Computed values

Within PBE+D3(BJ), monoclinic Bi7Br3 (C2/m) (on the lattice of Sb7Br3) is found to have a mean distance to the nearest neighbour of 3.015 Å and a mean distance from the Bi site to its 6 nearest neighbours of 3.098 Å. Within DFT (PBEsol), monoclinic Pd3Sn2Sb2 (Cm) (on the lattice of Ni3Sn2Sb2) is found to have a mean distance to the nearest neighbour of 2.570 Å and a mean distance from the Pd site to its first shell of neighbours of 2.685 Å. Within DFT (PBEsol), Ag3Cu2NiSn2 (Pm) (+4.5% biaxial strain in the (001) plane, other dimensions held) is found to have a mean distance to the nearest neighbour of 2.708 Å, a shortest distance from Ni to its first shell of neighbours of 2.612 Å and a longest distance from Ni to its first shell of neighbours of 3.385 Å. Within DFT (PBE), a sheet of SnMoS4 (+2% biaxial strain in its plane) is found to have a mean distance to the nearest neighbour of 2.465 Å, a height between the outermost atoms of 3.129 Å, a shortest distance from Mo to its first shell of neighbours of 2.401 Å and a longest distance from Mo to its first shell of neighbours of 2.452 Å. hexagonal Nb5C6 (P6_3/mcm) (+3.6% shear strain between [11-20] and [0001]) was studied in r2SCAN meta-GGA, where its mean distance to the nearest neighbour equals 2.175 Å, its shortest distance from Nb to its first shell of neighbours equals 2.160 Å and its longest distance from Nb to its first shell of neighbours equals 2.274 Å. Within DFT (PBEsol), monoclinic TiMo2SnSe8 (C2/m) (on the lattice of TiMo2SnS8) is found to have a mean distance to the nearest neighbour of 2.509 Å and a mean distance from the Se site to its 3 nearest neighbours of 2.538 Å. Within DFT-LDA, trigonal SnSi2 (P3m1) (on the lattice of GeSi2) is found to have a mean distance to the nearest neighbour of 2.321 Å and a mean distance from the Sn site to its 4 nearest neighbours of 2.420 Å. tetragonal ScPb2BiO6 (P4/mmm) (on the lattice of ScPb2NbO6) was studied in DFT (PBEsol), where its mean distance to the nearest neighbour equals 2.150 Å and its mean distance from the Bi site to its 6 nearest neighbours equals 2.020 Å. Within rev-vdW-DF2, ZnCuO2 (P4mm) (on the lattice of ZnSnO2) is found to have a mean distance to the nearest neighbour of 1.959 Å and a mean distance from the Cu site to its 4 nearest neighbours of 1.956 Å. rhombohedral Zn5Ge (R32) (on the lattice of Zn5Sb) was studied in DFT (PBE), where its mean distance to the nearest neighbour equals 2.655 Å and its mean distance from the Ge site to its 6 nearest neighbours equals 2.720 Å. Within DFT (PBEsol), tetragonal HfZrO4 (P-4m2) (+1.6% uniaxial strain along [110], other dimensions held) is found to have a mean distance to the nearest neighbour of 2.073 Å, a shortest distance from Zr to its first shell of neighbours of 2.079 Å and a longest distance from Zr to its first shell of neighbours of 2.079 Å. hexagonal BeTiN2 (P-6m2) was studied in PBE+D3(BJ) (remark: doubtful), where its mean distance to the nearest neighbour equals 1.809 Å. Within DFT (PBE), Sr2HfTiO6 (P4/mmm) (on the lattice of Sr2HfZrO6) is found to have a mean distance to the nearest neighbour of 2.208 Å and a mean distance from the Ti site to its 6 nearest neighbours of 2.049 Å. Within DFT (PBEsol), AgGaS2 (Pmn21) (on the lattice of InGaS2) is found to have a mean distance to the nearest neighbour of 2.265 Å and a mean distance from the Ag site to its 4 nearest neighbours of 2.529 Å. monoclinic In2Ga3P3As2 (Cm) (-2.25% biaxial strain in the (100) plane, other dimensions held) was studied in DFT (PBE), where its mean distance to the nearest neighbour equals 2.406 Å, its shortest distance from As to its first shell of neighbours equals 2.445 Å and its longest distance from As to its first shell of neighbours equals 2.638 Å. Within DFT (PBEsol), Sn2GeSe3 (P-3m1) (+3% biaxial strain in the (10-10) plane, other dimensions held) is found to have a mean distance to the nearest neighbour of 2.918 Å, a shortest distance from Ge to its first shell of neighbours of 2.846 Å and a longest distance from Ge to its first shell of neighbours of 2.893 Å. Within DFT (PBEsol), Ge3Si3N8 (C2) (-3% biaxial strain in the (100) plane, other dimensions held) is found to have a mean distance to the nearest neighbour of 1.734 Å, a shortest distance from Si to its first shell of neighbours of 1.705 Å and a longest distance from Si to its first shell of neighbours of 1.732 Å. Ga8P7Sb (Cm) (on the lattice of In8P7Sb) was studied in DFT (PBE), where its mean distance to the nearest neighbour equals 2.569 Å and its mean distance from the Ga site to its 4 nearest neighbours equals 2.618 Å. monoclinic MnNiAs2S6 (C2) (on the lattice of MnNiP2S6) was studied in rev-vdW-DF2, where its mean distance to the nearest neighbour equals 2.285 Å and its mean distance from the As site to its 4 nearest neighbours equals 2.417 Å. Within DFT (PBE), a 2D sheet of GeSc2Te4 is found to have a mean distance to the nearest neighbour of 2.862 Å, a height between the outermost atoms of 11.08 Å, a lattice constant a of 4.107 Å and a mean distance from the Sc site to its 6 nearest neighbours of 2.945 Å. monoclinic YSc7N8 (P2/m) (-4.5% biaxial strain in the (001) plane, other dimensions held) was studied in DFT (PBEsol), where its mean distance to the nearest neighbour equals 2.172 Å, its shortest distance from Y to its first shell of neighbours equals 2.255 Å and its longest distance from Y to its first shell of neighbours equals 2.268 Å. monoclinic Ag3Cu3AlSn (Pm) (+3.6% biaxial strain in the (001) plane, other dimensions held) was studied in r2SCAN meta-GGA, where its mean distance to the nearest neighbour equals 2.707 Å, its shortest distance from Ag to its first shell of neighbours equals 2.771 Å and its longest distance from Ag to its first shell of neighbours equals 3.102 Å. orthorhombic TaWMo2Se8 (Pmm2) (+3% biaxial strain in the (010) plane, other dimensions held) was studied in PBE+D3(BJ), where its mean distance to the nearest neighbour equals 2.562 Å, its shortest distance from W to its first shell of neighbours equals 2.556 Å and its longest distance from W to its first shell of neighbours equals 2.562 Å. Within r2SCAN meta-GGA, tetragonal AgInSe2 (I-42d) (on the lattice of AgGaSe2) is found to have a mean distance to the nearest neighbour of 2.529 Å and a mean distance from the In site to its 4 nearest neighbours of 2.526 Å.